DFT results

MgZn3Hg2S2Se4 (Cm) was studied in TM (remark: doubtful: it includes the strain energy of another functional's geometry), where its formation energy from the elements equals -0.58 eV/atom.
BaCaSnO4 (#36) was studied in GAM, where its formation energy from the elements equals -2.07 eV/atom.
MgZr2ScRu2 (#139) was studied in TPSS (remark: doubtful: it includes the strain energy of another functional's geometry), where its formation energy from the elements equals -0.42 eV/atom.
Within rVV10, W2TiSe4Te2 (#156) is found to have a formation energy from the elements of -0.40 eV/atom.
Within RPA@r2SCAN, Rh3Ru5 (I-4m2) is found to have a formation energy from the elements of 0.06 eV/atom.
Within rSCAN, CsKSn2As2 (#156) is found to have a formation energy from the elements of -0.46 eV/atom.
BaAg2SiS3Se (Cmc21) was studied in vdW-DF-C09 (remark: doubtful: it includes the strain energy of another functional's geometry), where its formation energy from the elements equals -1.00 eV/atom.
Within SevenNet-0 (machine-learned potential), CrPd2 (#69) is found to have a formation energy from the elements of 0.01 eV/atom.
BiGaTe3 (#160) was studied in PET-OMAD-S (machine-learned potential), where its formation energy from the elements equals -0.03 eV/atom.
CuV2S6 (#12) was studied in optB88-vdW (remark: doubtful: it includes the strain energy of another functional's geometry), where its formation energy from the elements equals -0.86 eV/atom.
Within DFT-r2SCAN, LiGe2P3 (#9) is found to have a formation energy from the elements of -0.22 eV/atom.
Within DFT-r2SCAN, HfPdNiAl (P-3m1) is found to have a formation energy from the elements of -0.75 eV/atom.